Computed values

H-passivated Si(110) (one H per top Si atom) in which 9.6 H/nm² have been swapped for I (in-plane supercell area: 1.25 nm2) was studied in r2SCAN+rVV10 (remark: a rebuilt layer, which a real surface needn't reach; from a provisional projection), where its mean ICOHP of the intact back bonds to Si before the modification (surface Si bonded to 1 I of the added atoms) equals -5.56 eV and its mean ICOHP of the intact back bonds to Si after the modification (surface Si bonded to 1 I of the added atoms) equals -5.45 eV. initially bare NiSi(010), in the setting Pnma, whose b is the shortest axis, after adsorbing 28.3 O per nm² (1.13 nm² cell) was studied in r2SCAN+rVV10 (remark: a rebuilt layer, which a real surface needn't reach; from a provisional projection; r2SCAN+rVV10's magnetism here may be an artefact; the starting surface has a lower form), where its mean ICOHP of the intact back bonds to Si before the modification (surface Ni bonded to 1 O of the added atoms) equals -1.99 eV and its mean ICOHP of the intact back bonds to Si after the modification (surface Ni bonded to 1 O of the added atoms) equals -2.60 eV. Within r2SCAN+rVV10, initially bare CoSi2(111), ending in a Si-Co-Si trilayer, after adsorbing 24.6 O per nm² (1.10 nm² cell) (remark: a rebuilt layer, which a real surface needn't reach; from a provisional projection; the slab may be too thin) is found to have a mean ICOHP of the intact back bonds to Si before the modification (surface Co bonded to 1 O of the added atoms) of -2.12 eV and a mean ICOHP of the intact back bonds to Si after the modification (surface Co bonded to 1 O of the added atoms) of -2.61 eV.